| crystal | symmetry | system | method | mean atomic volume [A^3/atom] |
|---|---|---|---|---|
| Cd4Se3S | Pm-3m | +1% biaxial strain in the (001) plane | DFT-LDA | 21.6 |
| HfCl3 | R-3, no. 148 | - | rev-vdW-DF2 | 23.3 |